Within OFR2, Rh$_3$CaGe$_2$ (P6/mmm, #191) (uniaxial [0001] strain of -3%) (remark: doubtful: the k-mesh, or the interpolation on it, may be too coarse) is found to have a density of states N(E) averaged over approximately E$_F$ ± 0.2 eV of 0.311 states/eV per atom.
Within DFT (r2SCAN), Ru2PtNiAl4 (P4mm) is found to have a density of states N(E) averaged over approximately E$_F$ ± 0.2 eV of 0.379 states/eV per atom, a polycrystalline shear modulus in the Voigt-Reuss-Hill approximation of 103.3 GPa, a Young's modulus (Voigt–Reuss–Hill average) of 264.9 GPa, an elastic stiffness constant C$_{11}$ of 302.8 GPa, an elastic stiffness constant C$_{12}$ of 162.0 GPa and an elastic stiffness constant C$_{13}$ of 132.6 GPa.
Within DFT (r2SCAN), A15 PtCr$_3$ (Pm-3n, #223) is found to have a density of states N(E) averaged over approximately E$_F$ ± 0.2 eV of 1.407 states/eV per atom.
V3B2 (P4/mbm) (+0.8% biaxial strain in the (001) plane) was studied in vdW-DF-cx, where its density of states N(E) averaged over approximately E$_F$ ± 0.2 eV equals 0.391 states/eV per atom.